Task: estimate the DFT-HSE06 result for a neutral Nb vacancy (site 1 of 3) in Nb5C2 (space group P-1) (28-atom cell, C-rich) (remark: doubtful: it includes the strain energy of another functional's geometry).
Answer: formation energy 3.86 eV

Q: What does SevenNet-l3i5 (machine-learned potential) give for a neutral Li-on-Zr antisite in LiZrRhSn (space group F-43m) (32-atom cell, from the pure elements)?
A: The formation energy is 0.45 eV.

Q: What does DFT-PBEsol give for a neutral vacancy on the F sublattice in CuF$_{6}$PdTl$_{2}$ (space group No. 139) (pure-element reservoirs, 30-atom supercell)?
A: The formation energy is 2.65 eV.

Q: What does DFT (LDA) give for a neutral vacancy on the Pd sublattice in a sheet of Pd$_{2}$Se$_{3}$ (in the palladium-rich limit, using a cell of 20 atoms) (remark: doubtful: it includes the strain energy of another functional's geometry)?
A: The formation energy is 1.86 eV.